DFT results

PBEsol gives monoclinic Ba<sub>2</sub>Cd<sub>2</sub>Cu<sub>2</sub>S<sub>5</sub> (space group C2/m) a frequency of the lowest Γ-point optical mode (negative values denote imaginary frequencies) of 35.50 cm^-1. r2SCAN gives Mg12B23C (space group C2/m) (close pair) a mean density of states in a window of roughly ±0.4 eV centred on E<sub>F</sub> of 0.200 states/eV per atom and an E(pair) − E(isolated defects) of 0.562 eV.